{"compound": "CaPd2F6", "space_group": "C2/c, monoclinic", "method": "r²SCAN", "pressure coefficient of the band gap dE_g/dP [meV/GPa]": -44.0, "calculated volumetric deformation potential of the energy gap [eV]": 1.42, "calculated hydrostatic deformation potential of the lowest direct gap (dE/d ln V) [eV]": 1.30, "hydrostatic bulk modulus [GPa]": 32.2}
{"compound": "Rb3Tl3PbO8", "space_group": "R-3m, rhombohedral", "method": "HSE06", "calculated band gap [eV]": 2.13}